DFT results

Na₃Cu₈Se₈ (space group R3̄m, rhombohedral) by r2SCAN+rVV10 → cell volume per atom 19.1 A^3/atom
Ra3BaCo4O12 (space group Imm2) by r2SCAN+U → formation energy from the elements -1.91 eV/atom